According to r2SCAN, tetragonal PaSc (No. 141) (nonmagnetic calculation) has a calculated density of 9.53 g/cm^3, a cohesive energy of the solid of 5.08 eV/atom and a density of states at the Fermi level of 1.35 per eV per atom.